Computed values

When Si substituting for Sb in PdNiSb (space group F-43m) (1 in 8) is calculated with HSE06 hybrid DFT, the density of electronic states g(E) within roughly 0.4 eV on either side of the Fermi level is 0.463 states/eV per atom.
We ran r2SCAN meta-GGA on a neutral Zr vacancy in Zr₂Ta₂WC₅ (space group No. 12) (30-site supercell) and found that its density of electronic states g(E) within roughly 0.4 eV on either side of the Fermi level is 0.252 states/eV per atom.
We ran HSE06 hybrid DFT on a substitutional P impurity at the N site (site 1 of 3) in ZrNb₃CN₃ (space group No. 156) (1 of 12 replaced) and found that its density of electronic states g(E) within roughly 0.4 eV on either side of the Fermi level is 0.306 states/eV per atom.
When cubic perovskite BaNbO₃ is calculated with r2SCAN+D3(BJ)-ATM+SOC, the density of electronic states g(E) within roughly 0.4 eV on either side of the Fermi level is 0.252 states/eV per atom.
We ran DFT (PBEsol) on Sc₅Hf₃N₈ (space group No. 166) and found that its density of electronic states g(E) within roughly 0.4 eV on either side of the Fermi level is 0.199 states/eV per atom.
When a substitutional B impurity at the O site (next to 1 Al and 2 W) in WAlO₄ (space group No. 65) (6.25% B doping) is calculated with r2SCAN+SOC (remark: doubtful: the cell isn't fully relaxed), the density of electronic states g(E) within roughly 0.4 eV on either side of the Fermi level is 0.128 states/eV per atom.
When CaY₂HfP₄ (space group No. 10) is calculated with HSE06 hybrid DFT, the density of electronic states g(E) within roughly 0.4 eV on either side of the Fermi level is 0.093 states/eV per atom.
We ran rMS-RPBEl on IrCoPbO₆ (space group No. 149) and found that its density of electronic states g(E) within roughly 0.4 eV on either side of the Fermi level is 0.593 states/eV per atom.
We ran r2SCAN meta-GGA on a substitutional P impurity at the N site (next to 6 Mo) in Ti₂Mo₆CN₃ (space group No. 5) (1 of 9 replaced) and found that its density of electronic states g(E) within roughly 0.4 eV on either side of the Fermi level is 0.476 states/eV per atom.
We ran OFR2 on Ta₂Mo₂S₇Se (space group No. 8) and found that its density of electronic states g(E) within roughly 0.4 eV on either side of the Fermi level is 0.467 states/eV per atom.
When Au substituting for Rh (next to 2 Cu, 6 Mg and 6 Rh) in Mg5Rh6Cu (space group C2/m) (1 in 12) is calculated with HSE03, the density of electronic states g(E) within roughly 0.4 eV on either side of the Fermi level is 0.465 states/eV per atom.
When a substitutional Ga impurity at the Pt site (site 4 of 4) in Pt₉CuSn₂ (space group No. 123) (1 of 18 replaced) is calculated with r2SCAN meta-GGA, the density of electronic states g(E) within roughly 0.4 eV on either side of the Fermi level is 0.518 states/eV per atom.